Zr4CN2 [I4/mmm] by DFT-LDA => average DOS within approximately ±0.2 eV of the Fermi level 0.498 states/eV per atom
titanium monosilicide (TiSi) [Cmmm], (001) plane strained biaxially by +3%, remaining dimensions unchanged by DFT (PBEsol) => average DOS within approximately ±0.2 eV of the Fermi level 0.590 states/eV per atom, energy relative to the unstrained structure 22.84 meV atom⁻¹, avg. in-plane stress (+ = tension) 7.833 GPa
NbW2MoS8 [Pmm2] by GFN1-xTB (tight binding) => bulk modulus 56 GPa
Mg6O5S [P2/m], -2.25% uniaxial strain along [010] by MACE-MPA-0 (machine-learned potential) => energy relative to the unstrained structure 3.278 meV atom⁻¹, stress along the uniaxial loading direction (positive for tension) -2.909 GPa
TiHfSe2Te2, nanosheet by DFT (PBE) => average DOS within approximately ±0.2 eV of the Fermi level 0.306 states/eV per atom
arsenic(III) selenide (As2Se3), nanosheet, +1.6% equibiaxial in-plane strain by r2SCAN meta-GGA (remark: doubtful: it relaxed to a cell whose proportions differ from the given one's by over 8%) => energy relative to the unstrained structure 2.450 meV atom⁻¹, mean in-plane stress (σxx + σyy)/2 (negative in compression) 0.463 N/m
Pb4Fe4Sr3 [Immm] by DFT (PBE) => mean atomic volume 25.7 Å^3/atom
SnCuAg2 [P2_1/m], +1.5% isotropic strain within the (100) plane by DFT-LDA => mean atomic volume 16.4 Å^3/atom
VTiGe2Si2 [F222] by r2SCAN meta-GGA => density ρ 5.867 g cm⁻³, mean NN distance 2.537 Å, cell parameter a 4.787 Å, unit-cell parameter b 8.308 Å, c-axis length 8.546 Å, mean distance d_avg of the 10 nearest atoms from the V site 2.682 Å
MnTlCs2F6 [R-3m] by PBE+U => net spin moment 0.40 Bohr magnetons per atom
Ge15Si [P3m1], -2.4% isotropic strain within the (0001) plane by DFT-LDA => computed band gap 0.00 eV
BeS2 [Cccm], +3% isotropic strain within the (001) plane by DFT (PBEsol) => average electron effective mass 0.32 mₑ
ZrCrN2 [P4/mmm] by LDA (VWN) => net spin moment 0.71 Bohr magnetons per atom
cubic Laves phase Zn2Mg by DFT (PBEsol) => cell parameter a 7.255 Å, density ρ 5.395 g cm⁻³, mean NN distance 2.713 Å; vs measured: Zn2Mg (η', distorted Ni2In (B8_2) type, P21/m): density = 4.34 g/cm³ (density from lattice constants, precipitate in Al-Zn-Mg alloy, electron diffraction)
LaFeSi [P4/nmm], -0.5% uniaxial strain along [110] by r2SCAN meta-GGA => mean atomic volume 20.1 Å^3/atom
MnGa4 [Im-3m] by DFT (PBEsol) (remark: doubtful) => average DOS within approximately ±0.4 eV of the Fermi level 0.371 states/eV per atom
NiPtGe2 [P2_1/m] by MS2 => average DOS within approximately ±0.2 eV of the Fermi level 0.340 states/eV per atom
InGa2BN4 [Cm], at 20 GPa by PBE+D3(BJ) => mean atomic volume 10.0 Å^3/atom
GaLiLa4O8 [C2/m] by DFT (PBEsol) => density ρ 6.883 g cm⁻³, mean NN distance 2.126 Å, cell parameter a 12.56 Å, unit-cell parameter b 5.356 Å, c-axis length 5.451 Å, conventional-cell β 90.09 °
Ga2In4Se5S, nanosheet, -0.75% equibiaxial in-plane strain by PBE0@PBE (remark: doubtful) => electron affinity (EA) 3.52 eV
Cd3Ni3Te4 [Pm] by DFT (PBEsol) => cell parameter a 6.384 Å, unit-cell parameter b 3.997 Å, c-axis length 8.730 Å, density ρ 7.686 g cm⁻³, mean NN distance 2.575 Å, conventional-cell β 96.87 °
MgCdTe2 [R3m] by PET-OMAD-S (machine-learned potential) => formation energy from the elements -0.60 eV/atom
WTaC2 [P-3m1] by DFT (PBEsol) => mean atomic volume 10.9 Å^3/atom
MoReO5 [Cc] by DFT (PBE) => cell parameter a 12.72 Å, unit-cell parameter b 4.855 Å, c-axis length 5.439 Å, density ρ 7.304 g cm⁻³, mean NN distance 1.887 Å, conventional-cell β 101.4 °
Sb2AsClI2 [Pmc2_1] by HSE06@PBE => computed direct gap Eg,dir 1.173 eV
ZnCdO2 [P-4m2], +1.5% axial strain in the [100] direction by HSEsol => computed direct gap Eg,dir 1.315 eV
CuNiMn2Sb2 [R3m], +1.6% axial strain in the [0001] direction by DFT-LDA => average DOS within approximately ±0.2 eV of the Fermi level 0.470 states/eV per atom, spin polarization around the Fermi energy -14.86 %, highest spin moment of any atom 3.667 μ_B
Mg5STe4 [R3m] by MACE-MPA-0 (machine-learned potential) => G_VRH 13.56 GPa, VRH Young's modulus 36.66 GPa, elastic modulus C11 63.71 GPa, elastic modulus C12 32.96 GPa, elastic modulus C13 26.80 GPa, elastic modulus C33 70.29 GPa
aluminium monoxycarbide (Al2CO) [P-6m2], under 9 GPa by DFT (PBEsol) => cell parameter a 3.395 Å, c-axis length 4.018 Å, density ρ 3.393 g cm⁻³, mean NN distance 1.960 Å, shortest Al–neighbor distance in the first coordination shell 1.960 Å, d_max from Al to its first coordination shell 2.009 Å; vs measured: Al2CO (wurtzite, P63mc) at ambient pressure: density = 3.09 g/cm³ (X-ray density)
B5P3As2 [R3m] by MACE-MPA-0 (machine-learned potential) => elastic modulus C44 83.49 GPa, Poisson's ratio (Voigt–Reuss–Hill average) 0.266, hardness (Vickers, empirical estimate) 14.08 GPa, polycrystalline longitudinal elastic wave velocity vl 8.639 km/s, aggregate shear-wave velocity VS 4.875 km/s, Debye temperature from elastic wave velocities 694.6 K
L12 TiCo3 [Pm-3m] by DFT (PBEsol) (remark: doubtful) => mean carrier speed at the Fermi energy 2.421 10⁵ m/s
WGeSi [I4mm], +0.75% biaxial strain in the (001) plane by SevenNet-l3i5 (machine-learned potential) => energy relative to the unstrained structure 2.457 meV atom⁻¹, avg. in-plane stress (+ = tension) 3.558 GPa